Simulation summary

With ωB97M-V/SMD//B3LYP-D4, we obtain for the first saddle point on the reaction path for Al–As bond rupture by H3PO4 in water-solvated Al(OH)2(H2O)-AsH2 (cluster model for AlAs) (3 further explicit waters, etchant at 1 mol/L, a path on which the metal first binds the new group; at this point: Al-O forms) a Wiberg bond order between the central Al and the leaving As of 0.88, a q_IAO(central Al) of 1.29 e, a net atomic charge of the leaving As from IAO population analysis of -0.27 e and an Al-O Wiberg bond order (forming bond) of 0.13. Calculations on the second intermediate in the aqueous oxidation of the Al-As bond of Al(OH)2(H2O)-AsH2 (a cluster model of AlAs) by Br2 (3 further explicit waters, etchant at 1 mol/L, multistep oxidation; at this point: with the bond whole and no new group other than water on the metal after the oxidant has split) with ωB97M-V/SMD//B3LYP-D4 yield a Wiberg bond order between the central Al and the leaving As of 0.42, a q_IAO(central Al) of 1.41 e and a net atomic charge of the leaving As from IAO population analysis of 0.52 e.